Simulation summary

Q: What does DFT (PBE) give for the (010) surface of Ti5C2N3 (space group Immm, no. 71) (4.3 Å thick film)?
A: The surface energy per unit area is 1.49 J m⁻².

Q: What does DFT (LDA) give for ZrGeO4 (space group Cmmm)?
A: The calculated E_g is 1.38 eV.

Task: estimate the PW91 result for the (001) surface of Au2Cu3 (space group C2/m, no. 12) (16.7 Å thick film).
Answer: WF 4.50 eV

Task: estimate the PBE+D3(BJ) result for a sheet of monoclinic InSe (space group C2/m) (2 layers).
Answer: ionisation energy 5.46 eV

Task: estimate the rev-vdW-DF2 result for 4H(b)-tantalum diselenide.
Answer: ΔH_f -0.81 eV per atom

Task: estimate the HSE06@PBE result for the (010) surface of Pb6SSe5 (space group C2/m) (19.7 Å film).
Answer: calculated lowest direct band-gap energy E_dir 0.732 eV

Q: What does PET-OMat-S (machine-learned potential) give for Ti3Pt3GeSi2 (space group P-62m, no. 189)?
A: The B_0 is 173 GPa.

Task: estimate the HSE06@PBE result for the (100) surface of ordered Sn0.5Ge0.5O2 (space group Cmmm, no. 65) (6.5 Å thick film).
Answer: CBM depth below vacuum 6.85 eV

Q: What does DFT (r2SCAN) give for an Al-for-Si substitution (site 1 of 2) in ordered Sn0.2Si0.3Ge0.5 (space group I-4m2, no. 119) (sublattice concentration 1/9) (remark: doubtful: it includes the strain energy of another functional's geometry)?
A: The substitution energy is 0.07 eV.

Task: estimate the HSE03 result for a sheet of HfSSe (under +2.4% of biaxial strain in its plane) (remark: doubtful).
Answer: ionisation energy 6.44 eV

Task: estimate the LAK result for VSi5C6 (space group P-4m2, no. 115).
Answer: density of states within about 0.4 eV of the Fermi energy 0.184 states/eV per atom

Q: What does PET-OMat-S (machine-learned potential) give for neutral Te on the Mn site in MnBi2Te4 (space group R-3m, no. 166) (28-atom host supercell, chemical potentials taken from the elemental phases) (remark: doubtful: it includes the strain energy of another functional's geometry)?
A: The formation energy E_f is 1.41 eV.

Task: estimate the PBEsol0 result for the neutral As vacancy (next to 2 Al, 1 Ga and 1 In) in InGaAlAs3 (space group Cm, no. 8) (36-atom supercell).
Answer: calculated electronic gap between occupied and empty levels 1.048 eV and largest single-site spin moment (m_max) 0.164 Bohr magnetons

Task: estimate the PBE+D3(BJ) result for a freestanding sheet of MoSSe (space group P6_3mc, no. 186) (number of layers: 1).
Answer: mean nearest-neighbour (NN) spacing 2.447 Å, thickness between the outermost atoms 3.245 Å and unit-cell edge length a 3.215 Å

Q: What does DFT (PBE) give for Al5P2As3 (space group R3m)?
A: The ΔH_f is -0.54 eV per atom.

Q: What does HSE06+D3(BJ)-ATM give for TaNbO5 (space group P2_1/m, no. 11)?
A: The calculated largest spacing between adjacent energy levels near the Fermi level is 3.663 eV and the calculated electronic gap between occupied and empty levels is 3.663 eV.